| Crystal | Space group | System | Theory | Remark | Result |
|---|---|---|---|---|---|
| PdC2 | Pa-3 | cell parameters taken from PdN2 | r²SCAN | - | DOS near E_F (about ±0.4 eV) 0.326 states/eV per atom |
| InTaSe4 | P2/c | -1% uniaxial strain along [100] | HISS+SOC | doubtful | calculated energy gap 0.38 eV |
| NbAu2Ga | Cmmm | - | r²SCAN | - | mean atomic volume 17.1 Å³ per atom |
| GaNbO4 | C2/m | - | HSE06+BSE | - | binding energy E_bind of the lowest momentum-direct exciton 1.021 eV; photon energy of the first optically allowed exciton resonance 4.754 eV; real part of the complex refractive index at 589 nm with excitonic effects 2.147 |
| Zn4AsPN6 | Cm | (010) plane strained biaxially by +1% | r²SCAN | without LO-TO splitting | ω_max(Γ) 939 cm⁻¹ |
| ScAg5F8 | C2/m | - | DFT-LDA | doubtful: it includes the strain energy of another functional's geometry | formation energy per atom -1.81 eV atom⁻¹ |
| Zn2SrO3 | Cmmm | - | HSE | - | calculated smallest direct gap 2.773 eV |
| Pd3W | P6_3/mmc | - | PET-OMat-S (machine-learned potential) | - | lowest ω_opt(Γ) (< 0 if imaginary) 79.15 cm⁻¹ |
| Ga7N2P4As | R3m | - | r2SCAN+rVV10 | - | calculated energy gap 0.00 eV |
| AlTiO3 | R-3 | (0001) plane strained biaxially by -0.5% | r²SCAN | - | out-of-plane strain ε_⊥ for the (0001) orientation 0.366 % |
| InHgCsI6 | P312 | - | GGA-PBEsol | - | formation energy per atom -0.83 eV atom⁻¹ |
| In2Ag2Sb | P-3m1 | - | HSE | - | lowest ω_opt(Γ) (< 0 if imaginary) 53.70 cm⁻¹ |
| Ge3SnTe4 | I-42m | - | r²SCAN | doubtful: it relaxed to a cell whose proportions differ from the given one's by over 8% | lowest ω_opt(Γ) (< 0 if imaginary) -62.71 cm⁻¹ |
| Cs3PS3 | R3m | uniaxial [1-100] strain of -0.75% | r²SCAN | - | average lateral strain 0.168 % |
| GaZnNi | P4_2/mmc | - | DFT-LDA | - | mean atomic volume 14.1 Å³ per atom |
| CuGa3As2Se2 | P-4m2 | - | r²SCAN | - | mean atomic volume 22.3 Å³ per atom |
| NiBaS3 | P6_3/mmc | - | TASK | doubtful: the gap is so narrow that the bands may be crossed or inverted | calculated smallest direct gap 0.179 eV |
| Cd6SeTe5 | Pmm2 | - | Stillinger-Weber (force field) | - | mean atomic volume 32.9 Å³ per atom |
| Ag3InGa2Te6 | C2 | - | PBE0 | - | calculated energy gap 1.16 eV |
| CaIrCoSi2 | I-4m2 | - | r²SCAN | - | DOS near E_F (about ±0.2 eV) 0.303 states/eV per atom; intraband plasma frequency ω_p (isotropic average) 4.304 eV; Drude ħω_p (ab-plane component) 3.901 eV; intraband plasma energy for polarisation parallel to the c axis 5.013 eV; direction-averaged resistivity scaling figure of merit (ρ_0λ) 16.66 10⁻¹⁶ Ω m²; (ρλ)_ab 19.44 10⁻¹⁶ Ω m² |
| InZn2Sb2 | P-3m1 | - | PET-OMat-S (machine-learned potential) | - | G_H 9.52 GPa; Young's modulus (Voigt–Reuss–Hill average) 26.45 GPa; elastic tensor component C11 57.69 GPa; elastic tensor component C12 35.27 GPa; elastic tensor component C13 28.83 GPa; elastic tensor component C33 57.02 GPa |
| PdTa | P4/nmm | (001) plane strained biaxially by -1.5% | GGA-PBEsol | without LO-TO splitting | ω_max(Γ) 203 cm⁻¹ |
| AgBO2 | C2/c | - | MACE-MPA-0+D3(BJ) (machine-learned potential) | - | mean atomic volume 12.4 Å³ per atom |
| AlMnW | I4mm | - | DFT-LDA | - | DOS near E_F (about ±0.2 eV) 0.408 states/eV per atom; mean Fermi velocity ⟨v_F⟩ 3.491 10⁵ m/s |
| ZnNiIrSr | R3m | - | HSE | - | calculated energy gap 0.00 eV |
| Mn3Hg3Se4Te2 | P3m1 | - | GGA-PBEsol | not the ground state | mean atomic volume 28.5 Å³ per atom |
| PbGe3Si | Imm2 | uniaxial [010] strain of +1.5% | mBEEF | - | DOS near E_F (about ±0.2 eV) 0.062 states/eV per atom |
| NbB4 | C2/m | - | HSE | - | DOS near E_F (about ±0.4 eV) 0.239 states/eV per atom; highest Gamma-point phonon wavenumber of the calculated cell 829.1 cm⁻¹ |
| WSi | P4/nmm | - | TPSS | - | mean atomic volume 13.9 Å³ per atom |
| Li2NaF3 | I4/mmm | - | PET-MAD-S 1.6 (machine-learned potential) | - | lowest ω_opt(Γ) (< 0 if imaginary) -39.14 cm⁻¹ |
| AgPdSrBa | Amm2 | - | LDA+SOC | - | DOS near E_F (about ±0.2 eV) 0.509 states/eV per atom; mean Fermi velocity ⟨v_F⟩ 4.866 10⁵ m/s |
| Al2Zr | P6/mmm | ε = -4.5% along [1-100], all other strain components zero | vdW-DF3-opt2 | - | DOS near E_F (about ±0.2 eV) 0.365 states/eV per atom; mean Fermi velocity ⟨v_F⟩ 6.509 10⁵ m/s; elastic strain energy 26.54 meV atom⁻¹; σ (uniaxial, tension positive) -11.51 GPa |